First-principles data

crystal  space group  system  theory  remark  result
free pair of neutral neon and phosphorus atoms  -  lowest state found, referenced to the free atoms  scalar-relativistic PBE0  not checked against measurements  energy relative to the separated atoms at R = 1.4 Å 6.742 eV; energy relative to the separated atoms at R = 1.5 Å 5.064 eV; energy relative to the separated atoms at R = 1.6 Å 3.968 eV; energy relative to the separated atoms at R = 1.8 Å 2.761 eV; energy relative to the separated atoms at R = 2 Å 1.533 eV; energy relative to the separated atoms at R = 2.2 Å 0.820 eV
substitutional Zr_Hf defect at the (100) 180° domain wall of Pca2_1 Hf$_{0.5}$Zr$_{0.5}$O$_{2}$  -  tetragonal distortion pattern retained, polar layers in registry, cations ordered in alternating (001) planes, q = 0, defect at fractional coordinates (0, 0, 0) of the nonpolar parent, 51 Å² of wall per defect, wall migration without O atoms leaving their cation tetrahedra  r2SCAN on r2SCAN+rVV10 geometries  not checked against measurements; depends on the cell's width  domain-wall motion barrier without the defect, for the same wall area 0.292 eV
Ti(CH$_{3}$)Cl* decomposition to Ti(CH$_{3}$)* + Cl* on the Si termination of C49-TiSi$_{2}$(021) in the a < c < b cell setting  -  -  optB88-vdW//rev-vdW-DF2  this method puts whole depositions too far uphill  ΔE$_{r}$ (each adsorbed species calculated separately) 0.30 eV
O/Ge(100)-(2×1) (atomic adsorption, each dimer precovered with one OH and one H, all OH on one side of the row)  -  at an adsorbate coverage of 0.78 per square nanometre  RPBE-D3//r2SCAN+rVV10  not checked against measurements; a bond of the surface opens  adsorption energy (negative if bound) -5.28 eV; adsorption energy per half O$_{2}$ molecule consumed, free O$_{2}$ as reference -2.39 eV
gaseous V(NMe2)  -  name: (dimethylamido)vanadium  ωB97M-V//ωB97X-D3(BJ)  -  V 4s contribution to the orbital occupied by the extra electron at the optimized anion geometry 75 %; contribution from outside the free atoms' occupied shells to the extra electron's orbital in the optimised anion 19 %; RMS radius of the excess-electron orbital in the relaxed anion 2.7 Å
the gas-phase protolysis WF6 + HN(CH3)2 → W(N(CH3)2)F5 + HF  -  -  ωB97X-D3(BJ)  -  W–F bond distance (reacting bond, first reactant) 1.84 Å; Mayer bond index for the W-F bond that reacts in the first reactant 1.09; q(W) (Hirshfeld, reactant 1) 0.99 e; length of the reacting H–N bond in the second reactant 1.01 Å; H-N Mayer BO (reacting bond, reactant 2) 0.98
pseudomorphic Re on W(110)  -  1 monolayer  r2SCAN+rVV10  -  WF 5.05 eV; shortest adlayer–W(substrate) interatomic distance, first adlayer 2.62 Å; Bader atomic charge averaged over the first layer -0.28 e; magnitude of the Hirshfeld spin population N↑ − N↓ per atom in the top layer 0.00 μB; d-band center (ε$_{d}$) of the topmost layer relative to E$_{F}$ -0.92 eV
cyclo[C(CHC)CCCHCHCH] adsorbed on Ru(10-11)  -  -  optB88-vdW//rev-vdW-DF2  the same calculation in rev-vdW-DF2 missed its lab check  energy of formation from CH$_{4}$(g) and H$_{2}$(g) 7.24 eV
GaN  -  N–N defect pair ($\mathrm{N_{i}}$–$\mathrm{N_{i}}$), charge +1, spin 1/2, about C1 symmetry, nucleus: Ga with 4 N at 1.85 to 2.01 Å and 2 Ga at 2.72 to 2.73 Å, 1.85 Å from the atom with the most spin  HSE06  the sign means little, as η is near 1  ⁶⁹Ga quadrupolar coupling constant C$_{Q}$ 54.4 MHz; η$_{Q}$ 0.97
the gas-phase dissociative ionization e⁻ + CoCl(CO)3 → Co(CO)3 + Cl⁺ + 2 e⁻  -  -  PBE0-D3(BJ)//ωB97X-D3(BJ)  not checked against measurements; a ground state's spin is unsure  thermochemical threshold at 0 K 16.44 eV
gas-phase reaction GeHBr3 → GeHBr2 + Br  -  -  ωB97M-V//PBE0-D3(BJ)  -  bond dissociation enthalpy, ΔH_298 306.9 kJ mol⁻¹; Gibbs free energy change of the reaction at 298 K and 1 bar 263 kJ mol⁻¹; Gibbs free energy change of the reaction at 500 K and 1 bar 233 kJ mol⁻¹; Gibbs free energy change of the reaction at 700 K and 1 bar 202 kJ mol⁻¹
As$_{2}$Se$_{3}$ (amorphous)  -  reaction As-Se + H2O → As-OH + H-Se of one molecule with one As-Se bond, representative scissile bond of 2.43 Å, attacked As center 3-fold coordinated by Se, departing Se 2-fold by As with a bond angle of 98°  r2SCAN+rVV10  a learned potential made the glass  zero-point vibrational energy correction for the pre-reactive complex with respect to the separated molecule and glass 0.06 eV; transition-state ΔZPE with respect to the free molecule and the bare glass -0.09 eV; zero-point contribution to the energy of reaction (referenced to the isolated molecule and pristine glass) -0.02 eV
CrB-type ZrAl  Cmcm  -  RPBE + Boltzmann transport  the same calculation in r2SCAN missed its lab check  phonon-limited electrical resistivity along a at 673 K 46.8 μΩ-cm; b-axis phonon-limited resistivity at 673 K 129 μΩ-cm; phonon-limited electrical resistivity along c at 673 K 110 μΩ-cm; directionally averaged electron-phonon resistivity at 673 K 78.6 μΩ-cm
W  Im-3m  randomly placed interstitial C atoms, 3.0 per 100 lattice sites  PBEsol  -  density ρ 19.4 g cm⁻³; volumetric strain with respect to the ideal crystal with an equal number of sites (error bar of at least 0.5 percentage points) 1.6 %
Hf$_{0.5}$Zr$_{0.5}$O$_{2}$:Nd (12.5 cat%) in the monoclinic P21/c phase with compensating V_O on 3.12% of sites  -  fully relaxed Hf$_{14}$Zr$_{14}$Nd$_{4}$O$_{62}$ supercell, one special quasi-random structure  r2SCAN+rVV10  -  mean Nd charge state from Bader partitioning, positive for electron loss 2.20 e; mean Hf charge state from Bader partitioning, positive for electron loss 2.71 e; mean Zr charge state from Bader partitioning, positive for electron loss 2.67 e; mean O charge state from Bader partitioning, positive for electron loss -1.36 e
free-standing (101) slab of polar orthorhombic (Pca21) HfO$_{2}$ with 4 cation layers  -  polar c axis, F⁻ adsorption on the positive face and F-for-O substitution on the negative face, 1 of each per 36 Å² surface cell  r2SCAN+rVV10  not checked against measurements  vertical distance from cation layer 1 to cation layer 2, counted from the surface with positive bound charge 1.593 Å; vertical distance from cation layer 2 to cation layer 3, counted from the surface with positive bound charge 1.987 Å; vertical distance from cation layer 3 to cation layer 4, counted from the surface with positive bound charge 1.590 Å